First-principles data

We ran rev-vdW-DF2 on the (112̄0) surface plane of ordered In₀.₅Al₀.₅Bi in R3̄m, No. 166 (4.3 Å film) and found that its electron affinity χ is 4.4 eV.